## the aqueous equilibrium [VO2Cl(OH)]⁻ + Cl⁻ + H⁺ ⇌ [VO2Cl2]⁻ + H2O
LC-ωPBE-D3(BJ)/SMD//B3LYP-D4 with no outer waters and a literature proton hydration energy results
remark: not checked against measurements, and ωB97M-V/SMD's mean absolute error on binding constants is 8.1 log units
base-10 logarithm of the equilibrium constant at 25 °C: 7.8

## reaction [MoO₂(OH)₂(H₂O)] + C₂H₆O₂ ⇌ [MoO₂(C₂H₅O₂)(OH)(H₂O)] + H₂O in aqueous solution, ligand, in any protonation state: ethylene glycol
ωB97M-V/SMD//B3LYP-D4 with no outer waters results
remark: not checked against measurements, and ωB97M-V/SMD's mean absolute error on binding constants is 8.1 log units
base-10 logarithm of the equilibrium constant at 25 °C: 1.5
standard free energy of reaction (ΔG°_r, 25 °C): -8.7 kJ/mol

## the aqueous equilibrium [TaO(OH)3(H2O)2] + C6H6O2 ⇌ [Ta(C6H4O2)(OH)3(H2O)] + 2 H2O, ligand, in any protonation state: catecholate
r²SCAN-D4/SMD//B3LYP-D4 with no outer waters results
remark: not checked against measurements, and ωB97M-V/SMD's mean absolute error on binding constants is 8.1 log units
base-10 logarithm of the equilibrium constant at 25 °C: 9.0

## aqueous conversion of Ti(OH)₄(H₂O)₂, CH₃O₃S⁻ and H⁺ into Ti(CH₃O₃S)(OH)₃(H₂O)₂ plus H₂O, ligand, in any protonation state: methanesulfonate
ωB97M-V/C-PCM//B3LYP-D4 with no outer waters and a literature proton hydration energy results
remark: not checked against measurements, and ωB97M-V/SMD's mean absolute error on binding constants is 8.1 log units
base-10 logarithm of the equilibrium constant at 25 °C: 6.9

## reaction [Si(OH)₄] + C₆H₆O₂ ⇌ [Si(C₆H₅O₂)(OH)₃] + H₂O in aqueous solution, ligand, in any protonation state: catecholate
r²SCAN-D4/SMD//B3LYP-D4 with 12 explicit outer waters results
remark: not checked against measurements, and ωB97M-V/SMD's mean absolute error on binding constants is 1.8 log units
base-10 logarithm of the equilibrium constant at 25 °C: -4.3

## aqueous 1:1 reaction between [TiO(OH)₄]²⁻ and neutral C₆H₈O₇ yielding [Ti(C₆H₅O₇)(OH)₃]²⁻ with loss of 2 H₂O, ligand, in any protonation state: citrate
ωB97M-V/SMD//B3LYP-D4 with no outer waters results
remark: not checked against measurements, and ωB97M-V/SMD's mean absolute error on binding constants is 8.1 log units
base-10 logarithm of the equilibrium constant at 25 °C: 29.7
standard free energy of reaction (ΔG°_r, 25 °C): -169.6 kJ/mol

## formation of [MoO₂(H₂PO₄)(OH)(H₂O)₂] from [MoO₂(OH)₂(H₂O)] and H₃PO₄ in aqueous solution, ligand, in any protonation state: phosphate
ωB97M-V/SMD//B3LYP-D4 with no outer waters results
remark: not checked against measurements, and ωB97M-V/SMD's mean absolute error on binding constants is 8.1 log units
base-10 logarithm of the equilibrium constant at 25 °C: 1.3
standard free energy of reaction (ΔG°_r, 25 °C): -7.4 kJ/mol

## reaction of [MoOF(OH)₃]⁻ with HF in water to give [MoOF₂(OH)₂]⁻ and H₂O
ωB97M-V/SMD//B3LYP-D4 with no outer waters results
remark: not checked against measurements, and ωB97M-V/SMD's mean absolute error on binding constants is 8.1 log units
base-10 logarithm of the equilibrium constant at 25 °C: 7.2
standard free energy of reaction (ΔG°_r, 25 °C): -41.0 kJ/mol

## the aqueous equilibrium [Zr(O2)(OH)2(H2O)2] + H2O2 ⇌ [Zr(O2)2(H2O)4], ligand, in any protonation state: peroxide
ωB97M-V/SMD//B3LYP-D4 with no outer waters results
remark: not checked against measurements, and ωB97M-V/SMD's mean absolute error on binding constants is 8.1 log units
base-10 logarithm of the equilibrium constant at 25 °C: 1.4
standard free energy of reaction (ΔG°_r, 25 °C): -7.8 kJ/mol

## the aqueous equilibrium [SnCl(OH)5]²⁻ + Cl⁻ + H⁺ ⇌ [SnCl2(OH)4]²⁻ + H2O
ωB97M-V/SMD//B3LYP-D4 with 12 explicit outer waters plus a DLPNO-CCSD(T) correction found without them results
remark: not checked against measurements, and ωB97M-V/SMD's mean absolute error on binding constants is 1.8 log units
base-10 logarithm of the equilibrium constant at 25 °C: 4.6

## [WO₄]2- + H₄SiO₄ = [WO₃(H₂SiO₄)]2- + H₂O (aqueous), ligand, in any protonation state: silicate
DLPNO-CCSD(T)/CBS//B3LYP-D4 plus ωB97M-V/SMD solvation with no outer waters results
remark: not checked against measurements, and ωB97M-V/SMD's mean absolute error on binding constants is 8.1 log units
base-10 logarithm of the equilibrium constant at 25 °C: -3.4

## uptake of H⁺ and Cl⁻ ions by the [SbCl(OH)₅]⁻ anion in aqueous medium to form [SbCl₂(OH)₄]⁻ plus H₂O
LC-ωPBE-D3(BJ)/SMD//B3LYP-D4 with no outer waters and a literature proton hydration energy results
remark: not checked against measurements, and ωB97M-V/SMD's mean absolute error on binding constants is 8.1 log units
base-10 logarithm of the equilibrium constant at 25 °C: 7.8

## the aqueous equilibrium [CrO2(OH)2] + H4SiO4 ⇌ [CrO2(H3SiO4)(OH)] + H2O, ligand, in any protonation state: silicate
r²SCAN-D4/SMD//B3LYP-D4 with no outer waters results
remark: not checked against measurements, and ωB97M-V/SMD's mean absolute error on binding constants is 8.1 log units
base-10 logarithm of the equilibrium constant at 25 °C: -1.1

## aqueous equilibrium [Hf(OH)2(H2O)6]²⁺ + Cl⁻ + H⁺ ⇌ [HfCl(OH)(H2O)6]²⁺ + H2O
LC-ωPBE-D3(BJ)/SMD//B3LYP-D4 with no outer waters and a literature proton hydration energy results
remark: not checked against measurements, and ωB97M-V/SMD's mean absolute error on binding constants is 8.1 log units
base-10 logarithm of the equilibrium constant at 25 °C: 8.6

## formation of [Ge(HO₂)(OH)₃(H₂O)] from [Ge(OH)₄] and H₂O₂ in aqueous solution, ligand, in any protonation state: peroxide
ωB97M-V/SMD//B3LYP-D4 with no outer waters results
remark: not checked against measurements, and ωB97M-V/SMD's mean absolute error on binding constants is 8.1 log units
base-10 logarithm of the equilibrium constant at 25 °C: -6.1
standard free energy of reaction (ΔG°_r, 25 °C): 34.6 kJ/mol

## the aqueous equilibrium [Ta(O2)(OH)4(H2O)]⁻ + H2O2 ⇌ [Ta(O2)2(OH)2(H2O)]⁻ + 2 H2O, ligand, in any protonation state: peroxide
ωB97M-V/SMD//B3LYP-D4 with 12 explicit outer waters results
remark: not checked against measurements, and ωB97M-V/SMD's mean absolute error on binding constants is 1.8 log units
base-10 logarithm of the equilibrium constant at 25 °C: 5.6
standard free energy of reaction (ΔG°_r, 25 °C): -32.0 kJ/mol

## aqueous equilibrium [WO3(OH)]⁻ + C2H5NO2 ⇌ [WO2(C2H4NO2)(OH)2]⁻, ligand, in any protonation state: glycinate
r²SCAN-D4/SMD//B3LYP-D4 with 12 explicit outer waters results
remark: not checked against measurements, and ωB97M-V/SMD's mean absolute error on binding constants is 1.8 log units
base-10 logarithm of the equilibrium constant at 25 °C: 2.2

## [GeF₄(OH)₂]2- + HF = [GeF₅(OH)]2- + H₂O (aqueous)
ωB97M-V/C-PCM//B3LYP-D4 with no outer waters results
remark: not checked against measurements, and ωB97M-V/SMD's mean absolute error on binding constants is 8.1 log units
base-10 logarithm of the equilibrium constant at 25 °C: 10.1

## aqueous conversion of Hf(OH)₄(H₂O)₂, HSO₃⁻ and H⁺ into Hf(SO₃)(OH)₂(H₂O)₃ plus H₂O, ligand, in any protonation state: sulfite
LC-ωPBE-D3(BJ)/SMD//B3LYP-D4 with no outer waters and a literature proton hydration energy results
remark: not checked against measurements, and ωB97M-V/SMD's mean absolute error on binding constants is 8.1 log units
base-10 logarithm of the equilibrium constant at 25 °C: 11.5

## [SnF₅(OH)]2- + HF = [SnF₆]2- + H₂O (aqueous)
DLPNO-CCSD(T)/CBS//B3LYP-D4 plus ωB97M-V/SMD solvation with no outer waters results
remark: not checked against measurements, and ωB97M-V/SMD's mean absolute error on binding constants is 8.1 log units
base-10 logarithm of the equilibrium constant at 25 °C: 7.6

## ligand substitution [Hf(OH)₂(H₂O)₆]²⁺ + C₃H₄O₄ ⇄ [Hf(C₃H₂O₄)(H₂O)₆]²⁺ + 2 H₂O in aqueous medium, ligand, in any protonation state: malonate
r²SCAN-D4/SMD//B3LYP-D4 with no outer waters results
remark: not checked against measurements, and ωB97M-V/SMD's mean absolute error on binding constants is 8.1 log units
base-10 logarithm of the equilibrium constant at 25 °C: 6.1

## the aqueous equilibrium [ZrCl(OH)3(H2O)2] + Cl⁻ + H⁺ ⇌ [ZrCl2(OH)2(H2O)2] + H2O
LC-ωPBE-D3(BJ)/SMD//B3LYP-D4 with no outer waters and a literature proton hydration energy results
remark: not checked against measurements, and ωB97M-V/SMD's mean absolute error on binding constants is 8.1 log units
base-10 logarithm of the equilibrium constant at 25 °C: 9.6

## reaction of [SiO(OH)₃]⁻ with C₂H₆O₂ in water to give [SiO(C₂H₅O₂)(OH)₂]⁻ and H₂O, ligand, in any protonation state: ethylene glycol
ωB97M-V/C-PCM//B3LYP-D4 with no outer waters results
remark: not checked against measurements, and ωB97M-V/SMD's mean absolute error on binding constants is 8.1 log units
base-10 logarithm of the equilibrium constant at 25 °C: 1.5

## aqueous 1:1 reaction between [Hf(OH)₆]²⁻ and neutral C₂H₂O₄ yielding [Hf(C₂O₄)(OH)₄]²⁻ with loss of 2 H₂O, ligand, in any protonation state: oxalate
ωB97M-V/C-PCM//B3LYP-D4 with no outer waters results
remark: not checked against measurements, and ωB97M-V/SMD's mean absolute error on binding constants is 8.1 log units
base-10 logarithm of the equilibrium constant at 25 °C: 28.4